## half-Heusler SnAuEr
self-consistent phonons (a learned potential corrected by r2SCAN, on DFT's structure as the potential relaxed it when warm) results
F$_{vib}$(600 K, SCPH, r2SCAN-corrected MLIP): -215.4 meV/atom
equilibrium volume at 600 K (SCPH, r2SCAN-corrected MLIP): 24.85 Å³ per atom
σ^A (600 K, SCPH, r²SCAN-corrected ML potential): 0.26
anharmonicity measure σ^A at 600 K without zero-point motion (SCPH, r2SCAN-corrected potential): 0.26